Computed values

formula & system & method & remark & result \\
\hline
the reaction CH3NH2* → CH3* + NH2* on Ni-terminated δ-Ni2Si(100) (axes b < a < c) & - & harmonic transition-state theory on optB88-vdW//rev-vdW-DF2 & the same calculation in rev-vdW-DF2 missed its lab check on barriers & log10 of the forward rate constant in s⁻¹ (200 °C) -6.8; log10 of the forward rate constant in s⁻¹ (300 °C) -3.3; log10 of the forward rate constant in s⁻¹ (400 °C) -0.8; log10 of the backward rate constant in s⁻¹ (300 °C, per site at unit coverages) -4.0; log10 of the reaction probability per collision from the gas (300 °C) -7.8 \\
the reaction CCHCHCCHCO* → CHCCHCHC* + CO* on Ir(111) & - & harmonic transition-state theory on rev-vdW-DF2 & this method missed its lab check on barriers & log10 of the forward rate constant in s⁻¹ (200 °C) 8.8; log10 of the forward rate constant in s⁻¹ (300 °C) 9.7; log10 of the forward rate constant in s⁻¹ (400 °C) 10.3; log10 of the backward rate constant in s⁻¹ (300 °C, per site at unit coverages) 0.4 \\
reaction Co(acac)* + H* → Co* + Hacac* on Co/Si-terminated CoSi(100) & Hacac: acetylacetone (enol), acac: acetylacetonate & harmonic transition-state theory on r2SCAN+rVV10//rev-vdW-DF2 & the same calculation in rev-vdW-DF2 missed its lab check on barriers; the energy of spin polarization is rev-vdW-DF2's; may be too high, as its change with spin is borrowed; the saddle is only one stage's, and another may be higher; DFT didn't follow the whole path; the slab's lower magnetic state isn't used & log10 of the forward rate constant in s⁻¹ (200 °C, per site at unit coverages) -9.6; log10 of the forward rate constant in s⁻¹ (300 °C, per site at unit coverages) -5.7; log10 of the forward rate constant in s⁻¹ (400 °C, per site at unit coverages) -3.0; log10 of the backward rate constant in s⁻¹ (300 °C, per site at unit coverages) 3.9 \\
CH$_3$NH* fragmentation step giving CH$_3$* + NH* on an Ru(10$\bar{1}$5) slab & - & harmonic transition-state theory on optB88-vdW//rev-vdW-DF2 & the same calculation in rev-vdW-DF2 missed its lab check on barriers & log10 of the forward rate constant in s⁻¹ (200 °C) -2.4; log10 of the forward rate constant in s⁻¹ (300 °C) 0.4; log10 of the forward rate constant in s⁻¹ (400 °C) 2.4; log10 of the backward rate constant in s⁻¹ (300 °C, per site at unit coverages) -3.9 \\
breakup of surface-bound SiBr$_3$Cl into surface-bound SiBr$_2$Cl and Br fragments on (021)-oriented, Si-terminated C49 TiSi$_2$ (crystal axes chosen so that a < c < b) & - & harmonic transition-state theory on r2SCAN+rVV10//rev-vdW-DF2 & the same calculation in rev-vdW-DF2 missed its lab check on barriers; DFT didn't follow the whole path & log10 of the forward rate constant in s⁻¹ (200 °C) 7.0; log10 of the forward rate constant in s⁻¹ (300 °C) 8.0; log10 of the forward rate constant in s⁻¹ (400 °C) 8.7; log10 of the backward rate constant in s⁻¹ (300 °C, per site at unit coverages) -5.0; log10 of the reaction probability per collision from the gas (300 °C) -5.5 \\
*PF$_3$ → *PF$_2$ + *F over Mo(110) & - & harmonic transition-state theory on optB88-vdW//rev-vdW-DF2 & the same calculation in rev-vdW-DF2 missed its lab check on barriers & log10 of the forward rate constant in s⁻¹ (200 °C) 10.1; log10 of the forward rate constant in s⁻¹ (300 °C) 10.6; log10 of the forward rate constant in s⁻¹ (400 °C) 11.0; log10 of the backward rate constant in s⁻¹ (300 °C, per site at unit coverages) 1.1; log10 of the reaction probability per collision from the gas (300 °C) 0.0 \\
*CH$_3$CH$_2$CH$_3$ → *CH$_3$CH$_2$CH$_2$ + *H over Co(0001) & - & harmonic transition-state theory on RPBE//rev-vdW-DF2 & the reactant is unbound in this method, so this means little & log10 of the forward rate constant in s⁻¹ (200 °C) 0.5; log10 of the forward rate constant in s⁻¹ (300 °C) 2.5; log10 of the forward rate constant in s⁻¹ (400 °C) 3.9 \\
the reaction MoO2Cl2* + SiCl3* → MoO2Cl* + SiCl4* on Mo/Si-terminated tetragonal MoSi2(110) & - & harmonic transition-state theory on rev-vdW-DF2 & this method missed its lab check on barriers & log10 of the forward rate constant in s⁻¹ (200 °C, per site at unit coverages) 5.0; log10 of the forward rate constant in s⁻¹ (300 °C, per site at unit coverages) 6.5; log10 of the forward rate constant in s⁻¹ (400 °C, per site at unit coverages) 7.5; log10 of the backward rate constant in s⁻¹ (300 °C, per site at unit coverages) 10.0 \\
surface reaction cyclo[CCCHCHCCHCHCH](a) → CCHCHCHCCHCHC(a) on the Rh(111) facet & - & harmonic transition-state theory on rev-vdW-DF2 & this method missed its lab check on barriers & log10 of the forward rate constant in s⁻¹ (200 °C) 3.1; log10 of the forward rate constant in s⁻¹ (300 °C) 4.8; log10 of the forward rate constant in s⁻¹ (400 °C) 6.1; log10 of the backward rate constant in s⁻¹ (300 °C) -0.1 \\
reaction Co(iPr-amd)* → Co* + iPr-amd* on Al/Co-terminated CoAl(110) & iPr-amd: N,N'-diisopropylacetamidinate & harmonic transition-state theory on rev-vdW-DF2 & this method missed its lab check on barriers; the program warned about an electronic state & log10 of the forward rate constant in s⁻¹ (200 °C) 7.7; log10 of the forward rate constant in s⁻¹ (300 °C) 8.6; log10 of the forward rate constant in s⁻¹ (400 °C) 9.3; log10 of the backward rate constant in s⁻¹ (300 °C, per site at unit coverages) 9.4 \\
the reaction Al(N(CH3)2)(acac)* → Al(N(CH3)2)* + acac* on Al/Ni-terminated NiAl(110) & acac: acetylacetonate & harmonic transition-state theory on optB88-vdW//rev-vdW-DF2 & the same calculation in rev-vdW-DF2 missed its lab check on barriers & log10 of the forward rate constant in s⁻¹ (200 °C) -4.5; log10 of the forward rate constant in s⁻¹ (300 °C) -1.1; log10 of the forward rate constant in s⁻¹ (400 °C) 1.3; log10 of the backward rate constant in s⁻¹ (300 °C, per site at unit coverages) 10.0 \\
Al(CH$_2$CHCH$_2$)(CH$_3$)$_2$(a) → Al(CH$_3$)$_2$(a) + CH$_2$CHCH$_2$(a), IrAl(110), Al/Ir termination & - & harmonic transition-state theory on RPBE//rev-vdW-DF2 & - & log10 of the forward rate constant in s⁻¹ (200 °C) 7.9; log10 of the forward rate constant in s⁻¹ (300 °C) 8.8; log10 of the forward rate constant in s⁻¹ (400 °C) 9.5; log10 of the backward rate constant in s⁻¹ (300 °C, per site at unit coverages) 3.9; log10 of the reaction probability per collision from the gas (300 °C) -0.4 \\
Al(CH$_3$)$_3$Cl* → Al(CH$_3$)$_3$* + Cl* on the Al-terminated Al$_3$Ta(110) surface & - & harmonic transition-state theory on r2SCAN+rVV10//rev-vdW-DF2 & the same calculation in rev-vdW-DF2 missed its lab check on barriers; only an estimate, as no saddle converged & log10 of the forward rate constant in s⁻¹ (200 °C) 9.2; log10 of the forward rate constant in s⁻¹ (300 °C) 10.0; log10 of the forward rate constant in s⁻¹ (400 °C) 10.5; log10 of the backward rate constant in s⁻¹ (300 °C, per site at unit coverages) 6.4 \\
*NHNH → *NHN + *H over W(110) & - & harmonic transition-state theory on rev-vdW-DF2 & this method missed its lab check on barriers & log10 of the forward rate constant in s⁻¹ (200 °C) 2.5; log10 of the forward rate constant in s⁻¹ (300 °C) 4.4; log10 of the forward rate constant in s⁻¹ (400 °C) 5.8; log10 of the backward rate constant in s⁻¹ (300 °C, per site at unit coverages) -1.1; log10 of the reaction probability per collision from the gas (300 °C) 0.0 \\
the reaction TiF3* → TiF2* + F* on N/Ti-terminated TiN(100) & - & harmonic transition-state theory on r2SCAN+rVV10//rev-vdW-DF2 & the same calculation in rev-vdW-DF2 missed its lab check on barriers & log10 of the forward rate constant in s⁻¹ (200 °C) -1.7; log10 of the forward rate constant in s⁻¹ (300 °C) 0.8; log10 of the forward rate constant in s⁻¹ (400 °C) 2.5; log10 of the backward rate constant in s⁻¹ (300 °C, per site at unit coverages) 4.6 \\
SiFI* → SiI* + F* on the Si-terminated CoSi$_2$(111) surface & - & harmonic transition-state theory on optB88-vdW//rev-vdW-DF2 & the same calculation in rev-vdW-DF2 missed its lab check on barriers & log10 of the forward rate constant in s⁻¹ (200 °C) 3.8; log10 of the forward rate constant in s⁻¹ (300 °C) 5.4; log10 of the forward rate constant in s⁻¹ (400 °C) 6.5; log10 of the backward rate constant in s⁻¹ (300 °C, per site at unit coverages) 7.5 \\